- SiH2(NHtBu)2 adsorbed on bare Co(0001), coverage 0.68 per nm², reacted: split into SiC8H21N2 (on Co) and H (on Co), 1 Si-H bond opened: r²SCAN+rVV10 (remark: this method missed its lab check; other products may be lower) adsorption energy of the reacted state relative to the gas-phase molecule (negative if exothermic) -3.14 eV
- HF adsorbate on the clean (110) surface of tungsten, coverage 0.88 per nm², reacted: split into F (on W) and H (on W), 1 F-H bond opened: r²SCAN+rVV10 (remark: this method missed its lab check; other products may be lower) adsorption energy of the reacted state relative to the gas-phase molecule (negative if exothermic) -2.18 eV
- GaMe3 adsorbed on Si0.5Ge0.5(100)-(2×1), with one Cl on each dimer atom, coverage 0.82 per nm², reacted: split into GaC2H6Cl (with Cl from the surface, on Cl) and CH3 (on Ge), 1 Ga-C bond opened: RPBE-D3//r²SCAN+rVV10 (remark: not checked against measurements; one random arrangement of the alloy; other products may be lower) adsorption energy of the reacted state relative to the gas-phase molecule (negative if exothermic) -0.96 eV
- SiI₄/α-Al₂O₃(0001) adsorption system, bare surface, coverage 0.73 per nm², reacted: split into SiI3 (on Al and O) and I (on Al), 1 I-Si bond opened: HSE06-D3//r²SCAN+rVV10 (remark: not checked against measurements; other products may be lower) adsorption energy of the reacted state relative to the gas-phase molecule (negative if exothermic) -3.29 eV
- atomic F adsorbed on diamond(100)-(2×1), with one H on each dimer atom, coverage 0.99 per nm², reacted: HF (with H from the surface, unbound): r²SCAN+rVV10 (remark: not checked against measurements) adsorption energy of the reacted state relative to the gas-phase molecule (negative if exothermic) -1.93 eV, reactive adsorption energy (against half a free F2 molecule) -1.07 eV
- Br2 adsorbed on bare CoSi2(111), ending in a Si-Co-Si trilayer, coverage 0.91 per nm², reacted: split into 2 × Br (on Co and Si), 1 Br-Br bond opened: RPBE (remark: not checked against measurements) adsorption energy of the reacted state relative to the gas-phase molecule (negative if exothermic) -2.61 eV
- F₂ on a clean silicon (100) surface, p(2×2) reconstruction with asymmetric (buckled) dimers, coverage 0.85 per nm², reacted: split into 2 × F (on Si), 1 F-F bond opened: ωB97M-V//r²SCAN+rVV10 (remark: the same calculation in r2SCAN+rVV10 missed its lab check) adsorption energy of the reacted state relative to the gas-phase molecule (negative if exothermic) -9.85 eV
- H₂S on the clean SrO-terminated tetragonal SrTiO₃(001) surface, coverage 0.83 per nm², reacted: split into SH (on Sr) and H (on O), 1 S-H bond opened: HSE06-D3//r²SCAN+rVV10 (remark: not checked against measurements; the real surface's reconstruction is left out; other products may be lower) adsorption energy of the reacted state relative to the gas-phase molecule (negative if exothermic) -2.15 eV
- HCl adsorbed at the bare (-111) face of monoclinic ZrO₂, coverage 0.75 per nm², reacted: split into Cl (on Zr) and H (on O), 1 Cl-H bond opened: r²SCAN+rVV10 (remark: not checked against measurements) adsorption energy of the reacted state relative to the gas-phase molecule (negative if exothermic) -2.15 eV
- CH₂ adsorbate on the (0001) surface of α-quartz SiO₂ with a geminal silanol coverage of 9.7 per nm², coverage 0.70 per nm², reacted: CH3O (with OH from the surface, on Si): HSE06-D3//r²SCAN+rVV10 (remark: the same calculation in r2SCAN+rVV10 missed its lab check; other products may be lower) adsorption energy of the reacted state relative to the gas-phase molecule (negative if exothermic) -2.76 eV
- SiCl₄ on the InP(100) 2×2 reconstruction, P-dimer terminated, one H per dimer, coverage 0.72 per nm², reacted: split into SiCl3 (on P) and Cl (on In), 1 Si-Cl bond opened: HSE06-D3//r²SCAN+rVV10 (remark: not checked against measurements; other products may be lower) adsorption energy of the reacted state relative to the gas-phase molecule (negative if exothermic) -0.99 eV
- BCl₃ on the 2×1 Ge(100) surface, each dimer half OH- and half H-terminated, with the OH ends all on one side of the row, coverage 0.78 per nm², reacted: split into BOHCl2 (with OH from the surface, unbound) and Cl (on Ge), 1 B-Cl bond opened: r²SCAN+rVV10 (remark: not checked against measurements; other products may be lower) adsorption energy of the reacted state relative to the gas-phase molecule (negative if exothermic) -1.83 eV